According to PET-OMat-S (machine-learned potential), intermetallic TiCu5Ag3 (space group Imm2) has a shear modulus (Hill average) of 26.36 GPa, a Young's modulus (Hill average) of 73.39 GPa, a highest zone-centre vibration of the computed cell of 236.5 cm⁻¹, a Poisson's ratio (Hill average) of 0.392, a longitudinal speed of sound in a polycrystal of 4.104 km/s and a transverse speed of sound in a polycrystal of 1.731 km/s.